Calculated properties

| crystal | system | method | Ta-Br distance (breaking bond) [Å] | Ta-Br Mayer bond order (breaking bond) | H-O distance (breaking bond) [Å] | H-O Mayer bond order (breaking bond) | Ta-O distance (forming bond) [Å] | Ta-O Mayer bond order (forming bond) |
|---|---|---|---|---|---|---|---|---|
| the transition state of the gas-phase protolysis Ta(CH3O)Br4 + CH3OH → Ta(CH3O)2Br3 + HBr | singlet path | ωB97X-D3(BJ) | 2.92 | 0.41 | 1.52 | 0.15 | 1.97 | 0.88 |